compound; case; functional; remark; Hf 4f7/2 core-level shift with respect to the substrate line [eV]
bare, unpassivated (1̄11) surface of the monoclinic polymorph of HfO₂; "surface Hf atom (bonded to 6 O, and to F of the adsorbate; 1.2 Å below the adsorbate-free surface's top heavy atom) beside reacted hexafluoroacetylacetone (enol) (split into C5HF6O2 (on Hf) and H (on O)), θ = 0.76 nm⁻²"; PBEsol ΔSCF on r²SCAN+rVV10 geometries; "its lab check passed, but had no case like this; other products may be lower; less sure for a transition metal in a compound"; 0.26